Computed values

## decomposition of adsorbed W(CO)<sub>4</sub> to adsorbed W(CO)<sub>3</sub> and adsorbed CO on the W(110) surface
rev-vdW-DF2 results
remark: the barrier may be far too high, as the path may not begin at the reactant's lowest pose
W-C bond length in the transition state (breaking bond): 2.98 Å
magnitude of the imaginary frequency at the transition state in the rigid-slab approximation: 24 cm^-1
total net Bader charge of the adsorbed species in the TS geometry: -3.28 e
ΔZPE‡ (forward): -0.02 eV